An O atom (bonded to 2 Ga and 2 Zn at 1.84 to 2.10 Å) in amorphous oxide of Ga and Zn in the atomic ratio 5:1 (pristine, quenched model 3) was studied in LAK on r²SCAN geometries (remark: such values missed their lab check; a learned potential made the glass; the sign means little, as η is near 1), where its C_Q (e²qQ/h) of ¹⁷O equals -3.27 MHz.

Within LAK on r²SCAN geometries, an O atom (bonded to 1 In and 2 Ga; 3.93 Å from the defect) at an O vacancy (charge 0; the missing O was bonded to 1 In and 2 Ga; nearest metals Ga at 1.4 Å, In at 2.0 Å, Ga at 2.7 Å, Ga at 2.9 Å and Ga at 3.3 Å) in amorphous oxide of In and Ga in the atomic ratio 1:5 (remark: such values missed their lab check; a learned potential made the glass) is found to have a C_Q (e²qQ/h) of ¹⁷O of 5.52 MHz.

An O atom (bonded to 2 Ga; 3.46 Å from the defect) at interstitial H (charge -1; as a hydroxyl; nearest metals Ga at 2.3 Å, Zn at 2.5 Å, In at 2.6 Å, Ga at 3.1 Å and In at 3.1 Å) in In-Ga-Zn oxide (amorphous, 2:3:1 metal atomic ratio) was studied in HSE06 on r²SCAN geometries (remark: such values missed their lab check; a learned potential made the glass; metals trap two of the electrons, and in HSE06 such forms are almost never as stable as charge +1; includes a lasting rearrangement of the glass), where its C_Q (e²qQ/h) of ¹⁷O equals -6.13 MHz.

An O atom (bonded to 4 Zn; 3.25 Å from the defect) at an O vacancy (charge 0; the missing O was bonded to 1 In and 3 Zn; nearest metals Zn at 1.8 Å, Zn at 1.9 Å, In at 2.2 Å, Zn at 2.8 Å and Zn at 3.4 Å) in amorphous oxide of In and Zn in the atomic ratio 1:3 was studied in LAK on r²SCAN geometries (remark: such values missed their lab check; a learned potential made the glass), where its C_Q (e²qQ/h) of ¹⁷O equals -1.45 MHz.

Within HSE06 on r²SCAN geometries, an O atom (bonded to 2 In and 1 Ga; 3.95 Å from the defect) at interstitial H (charge -1; as a hydroxyl; nearest metals Ga at 2.4 Å, In at 2.5 Å, In at 2.7 Å, In at 2.9 Å and In at 3.0 Å) in amorphous oxide of In and Ga in the atomic ratio 2:1 (remark: such values missed their lab check; a learned potential made the glass; the structure isn't a minimum in HSE06; it may ionize in a larger cell; metals trap two of the electrons, and in HSE06 such forms are almost never as stable as charge +1) is found to have a C_Q (e²qQ/h) of ¹⁷O of 5.38 MHz.

Within LAK on r²SCAN geometries, an O atom (bonded to 2 Ga and 1 Zn; 3.78 Å from the defect) at interstitial H (charge +1; as a hydroxyl; nearest metals Zn at 2.3 Å, Ga at 2.4 Å, Zn at 2.5 Å, Ga at 2.7 Å and Ga at 3.2 Å) in amorphous Ga-Zn oxide (Ga:Zn = 2:1) (remark: such values missed their lab check; a learned potential made the glass; includes a lasting rearrangement of the glass; the sign means little, as η is near 1) is found to have a C_Q (e²qQ/h) of ¹⁷O of 4.52 MHz.

An O atom (neighbours Ga at 1.84 Å (which has 4 O), Zn at 1.91 Å (3 O), Zn at 1.99 Å (4 O); 3.03 Å from the defect) at an O vacancy (charge +2; the missing O was bonded to 1 Ga and 3 Zn; nearest metals Zn at 2.3 Å, Zn at 2.4 Å, Zn at 2.5 Å, Ga at 3.1 Å and Zn at 3.4 Å) in amorphous oxide of Ga and Zn in the atomic ratio 1:5 was studied in HSE06 on r²SCAN geometries (remark: such values missed their lab check; a learned potential made the glass; includes a lasting rearrangement of the glass), where its C_Q (e²qQ/h) of ¹⁷O equals -3.24 MHz and its η (EFG) equals 0.86.

An O atom (bonded to 1 In, 1 Ga and 1 Zn; 3.22 Å from the defect) at an O vacancy (charge +2; the missing O was bonded to 1 In and 3 Zn; nearest metals Zn at 1.9 Å, Zn at 2.4 Å, Zn at 2.4 Å, In at 2.6 Å and Zn at 3.1 Å) in amorphous In-Ga-Zn oxide (In:Ga:Zn = 2:1:2) was studied in DFT-r2SCAN (remark: such values missed their lab check; a learned potential made the glass), where its C_Q (e²qQ/h) of ¹⁷O equals 4.81 MHz and its η (EFG) equals 0.68.

An O atom (bonded to 3 Zn at 1.87 to 1.92 Å) in amorphous In-Zn oxide (In:Zn = 1:2) (defect-free, quenched sample 5) was studied in r²SCAN with semicore states (remark: such values missed their lab check; a learned potential made the glass), where its C_Q (e²qQ/h) of ¹⁷O equals 2.42 MHz.

An O atom (bonded to 2 In and 2 Zn; 3.97 Å from the defect) at an O vacancy with one H 4.2 Å away (charge +1; as H on metal; the missing O was bonded to 3 In and 1 Zn; the metals nearest to the vacant site are In at 2.0 Å, In at 2.3 Å, In at 2.5 Å, Zn at 2.6 Å and Zn at 2.6 Å) in amorphous oxide of In and Zn in the atomic ratio 1:1 was studied in HSE06 on r²SCAN geometries (remark: such values missed their lab check; a learned potential made the glass), where its C_Q (e²qQ/h) of ¹⁷O equals 2.89 MHz.

An O atom (neighbours Zn at 1.98 Å (which has 4 O), Zn at 2.05 Å (4 O), Zn at 2.05 Å (4 O), In at 2.22 Å (5 O); 2.46 Å from the defect) at an O vacancy (charge +2; the missing O was bonded to 1 In and 3 Zn; nearest metals Zn at 2.2 Å, In at 2.3 Å, Zn at 2.3 Å, Zn at 2.5 Å and Zn at 3.3 Å) in amorphous oxide of In and Zn in the atomic ratio 1:5 was studied in DFT-r2SCAN (remark: such values missed their lab check; a learned potential made the glass), where its C_Q (e²qQ/h) of ¹⁷O equals -1.28 MHz and its η (EFG) equals 0.68.

An O atom (bonded to 1 In, 1 Ga and 1 Zn; 3.96 Å from the defect) at an O vacancy holding one H (charge +1; as H on metal; the missing O was bonded to 3 In; nearest metals In at 2.0 Å, In at 2.1 Å, In at 2.3 Å, Zn at 2.8 Å and Ga at 3.3 Å) in amorphous In-Ga-Zn oxide (In:Ga:Zn = 3:1:1) was studied in HSE06 on r²SCAN geometries (remark: such values missed their lab check; a learned potential made the glass; includes a lasting rearrangement of the glass), where its C_Q (e²qQ/h) of ¹⁷O equals 5.48 MHz.

An O atom (bonded to 1 In and 3 Zn; 2.61 Å from the defect) at an O vacancy holding two H (charge 0; as two H on metals; the missing O was bonded to 1 In and 2 Zn; nearest metals Zn at 1.9 Å, In at 2.1 Å, Zn at 2.1 Å, Zn at 2.8 Å and Zn at 3.0 Å) in amorphous In-Ga-Zn oxide (In:Ga:Zn = 5:1:6) was studied in DFT-r2SCAN (remark: such values missed their lab check; a learned potential made the glass; includes a lasting rearrangement of the glass), where its C_Q (e²qQ/h) of ¹⁷O equals -1.86 MHz and its η (EFG) equals 0.58.

Within HSE06 on r²SCAN geometries, an O atom (bonded to 2 In and 2 Zn; 2.90 Å from the defect) at an O vacancy (charge 0; the missing O was bonded to 2 In and 1 Zn; nearest metals In at 1.5 Å, In at 1.9 Å, Zn at 2.1 Å, Zn at 3.6 Å and In at 3.6 Å) in amorphous oxide of In and Zn in the atomic ratio 2:1 (remark: such values missed their lab check; a learned potential made the glass; includes a lasting rearrangement of the glass) is found to have a C_Q (e²qQ/h) of ¹⁷O of 1.59 MHz.

An O atom (bonded to 3 Ga; 3.77 Å from the defect) at an O vacancy holding one H (charge +1; as H on metal; the missing O was bonded to 3 Ga; nearest metals Ga at 1.9 Å, Ga at 1.9 Å, Ga at 2.2 Å, Ga at 3.2 Å and Ga at 3.4 Å) in glassy Ga2O3 was studied in HSE06 on r²SCAN geometries (remark: such values missed their lab check; a learned potential made the glass), where its C_Q (e²qQ/h) of ¹⁷O equals 6.69 MHz.

An O atom (bonded to 4 In; 2.45 Å from the defect) at interstitial H (charge +1; as a hydroxyl; nearest metals Ga at 2.2 Å, In at 2.6 Å, In at 2.6 Å, In at 2.7 Å and In at 2.7 Å) in amorphous In-Ga oxide (In:Ga = 3:1) was studied in DFT-r2SCAN (remark: such values missed their lab check; a learned potential made the glass; the sign means little, as η is near 1), where its C_Q (e²qQ/h) of ¹⁷O equals -2.19 MHz and its η (EFG) equals 0.96.